Computed values

HSEsol predicts that KSr3GeCl3 [I4132] has a calculated minimum direct band gap of 0.75 eV, a calculated density of 3.23 g/cm³ and an E$_{hull}$ (compound itself excluded from the hull) of 56 meV per atom.